First-principles data

| formula | symmetry | system | functional | energy relative to the Pmm2 order with 29% unlike pairs [meV/atom] |
|---|---|---|---|---|
| beryllium mercury zinc telluride (BeHgZn2Te4) | P-4m2, No. 115 | ordered, space group Pmm2, 57% unlike pairs | PET-OMat-S+D3(BJ) (machine-learned potential) | 2.427 |